Simulation summary

With r2SCAN+rVV10, we obtain for In2Mg3S6 (P3m1) a calculated band gap of 1.66 eV.